Computed values

When the (100) surface of h-Al<sub>2</sub>Ti (5.9-Å-thick slab) is calculated with MACE-MPA-0 (machine-learned potential), the γ<sub>surf</sub> is 1.70 J m-2.
We ran PBE on the (001) surface of InAs (space group Pa-3) (7.4 Å film) (remark: doubtful: it includes the strain energy of another functional's geometry) and found that its γ<sub>surf</sub> is 0.18 J m-2. In experiments on InAs (F-43m), the surface energy is 0.43 J/m² (single crystal, (110) face, indentation).